Simulation summary

| compound | space group | case | method | MLIP-BTE fraction of phonon thermal conductivity arising from intermode tunneling at 300 K [%] | relative contribution of four-phonon processes to the scattering of heat-carrying modes at 300 K, from the Boltzmann transport equation with a machine-learned potential [%] | Λ at κ_cum/κL = 0.5 (MLP-based phonon BTE, 300 K) [nm] |
|---|---|---|---|---|---|---|
| K2Ni3S4 | Fddd | temperature: 300 | Boltzmann equation in PET-OMat, on a structure that the potential relaxed and DFT didn't | 9 | 18 | 6.8 |